DFT results

Within DFT (LDA), aluminum tetraoxycarbide (Cmc21, No. 36) ((001) biaxial strain, ε = -0.5%) is found to have a strain energy per atom of 0.474 meV atom⁻¹ and a mean in-plane stress (negative in compression) of -1.259 GPa.

Within DFT-PBEsol, In2AlN3 (I-4m2, No. 119) ((001) biaxial strain, ε = -0.75%) is found to have a strain energy per atom of 0.913 meV atom⁻¹ and a mean in-plane stress (negative in compression) of -1.312 GPa.

Within MEAM (force field), osbornite (titanium nitride) ((001) biaxial strain, ε = +1.5%) is found to have a strain energy per atom of 8.930 meV atom⁻¹ and a mean in-plane stress (negative in compression) of 9.665 GPa.

GeSi6C (P3m1) (+0.5% biaxial strain in the (0001) plane) was studied in PET-MAD-S 1.6 (machine-learned potential), where its strain energy per atom equals 0.588 meV atom⁻¹ and its mean in-plane stress (negative in compression) equals 1.044 GPa.